## gaseous Fe(CO)3
PBE0-D3(BJ) results
shortest Fe-C distance (centre to ligand): 1.802 Å
longest Fe-C distance (centre to ligand): 1.838 Å
intrinsic atomic orbital charge on the central Fe: 0.52 e
Bader charge on the central Fe: 0.73 e

## gaseous Fe(C4H6)⁻, quartet, anion of: (butadiene)iron
ωB97X-D3(BJ) results
remark: a ground state's spin is unsure
shortest Fe-C distance (center to ligand): 2.090 Å
longest Fe-C distance (center to ligand): 2.444 Å

## gaseous Fe(chd)(CO)3, chd: 1,3-cyclohexadiene
PBE0-D3(BJ) results
shortest Fe-C distance (centre to ligand): 1.754 Å
longest Fe-C distance (centre to ligand): 2.087 Å
intrinsic atomic orbital charge on the central Fe: 0.64 e
Bader charge on the central Fe: 0.75 e

## gaseous Fe(C2H4)(CO)4
PBE0-D3(BJ) results
shortest Fe-C distance (centre to ligand): 1.773 Å
longest Fe-C distance (centre to ligand): 2.091 Å
intrinsic atomic orbital charge on the central Fe: 0.57 e
Bader charge on the central Fe: 0.74 e

## gaseous FeCp(SiH3)(CO)2⁻, doublet, anion of: dicarbonyl(cyclopentadienyl)(silyl)iron
ωB97X-D3(BJ) results
shortest Fe-C distance (center to ligand): 1.751 Å
longest Fe-C distance (center to ligand): 2.346 Å
Fe-Si distance: 2.240 Å
C-Fe-C angle: 98 degrees
smallest C-Fe-Cp angle: 125 degrees
largest C-Fe-Cp angle: 129 degrees

## gaseous Fe(allyl)2⁺, quartet, rearranged, cation of: bis(allyl)iron
ωB97X-D3(BJ) results
shortest Fe-C distance: 2.132 Å